With r2SCAN+rVV10, we obtain for the reaction Ge-S + H2S → Ge-SH + H-S of one molecule with one Ge-S bond in GeS2 glass (attack on the Ge of an GeS3 unit at one 2.15 Å bond chosen for a low saddle point, leaving S shared by 2 Ge with a bridging angle of 105°) (remark: a learned potential made the glass) a ZPE correction to the energy of the reactant complex (relative to the isolated molecule and pristine glass) of 0.09 eV.